DFT results

When Pd on Al's site in wurtzite AlN (P63mc) (charge +2, spin 1/2, about Cs symmetry, nucleus: Al with 4 N at 1.86 to 1.90 Å, 3.21 Å from the atom with the most spin, mean of 2 alike) is calculated with HSE06, the ²⁷Al quadrupolar coupling constant is 5.50 MHz, the quadrupole asymmetry parameter is 0.54, the ∫(ρ↑ − ρ↓) dV over the atom's Voronoi cell is 0.008 electrons, the spin-up minus spin-down p occupation in the atom's PAW sphere is 0.001 electrons and the d-projected spin magnetization within the atom's PAW sphere is 0.004 electrons.
When the Hf_Al–Zn_Al complex in α-aluminum(III) oxide (R-3c, no. 167) (charge +1, spin 1/2, about C1 symmetry, nucleus: Al with 6 O at 1.83 to 1.99 Å, 1.95 Å from the atom with the most spin) is calculated with PBEsol on HSE06 geometries (remark: HSE06, which gave the structure, may spread the hole too far), the ²⁷Al quadrupolar coupling constant is 2.94 MHz and the ∫(ρ↑ − ρ↓) dV over the atom's Voronoi cell is -0.001 electrons.